DFT results

We ran r²SCAN on an In atom (neighbours O at 2.02, 2.07, 2.08 and 2.18 Å; nearest metal Ga at 2.98 Å; 1.85 Å from the defect) at an O vacancy holding one H (charge 0; as H on metal; the missing O was bonded to 2 In, 1 Ga and 1 Zn; nearest metals In at 1.9 Å, In at 2.1 Å, Zn at 2.2 Å, Ga at 3.3 Å and Ga at 3.4 Å) in InGaZnO4 in the amorphous phase (remark: not checked against measurements; a learned potential made the glass; it may ionize in a larger cell; this method's Ga and In couplings were 30 to 70% too small in two measured radicals; the isotropic part lacks core polarization; this form is never the stable one in HSE06) and found that its ¹¹⁵In Fermi contact hyperfine coupling is 391 MHz, its principal ¹¹⁵In hyperfine coupling constant of least magnitude is 364 MHz, its ¹¹⁵In A-tensor principal value (middle by absolute value) is 370 MHz and its ¹¹⁵In HFCC (largest-magnitude principal component) is 439 MHz.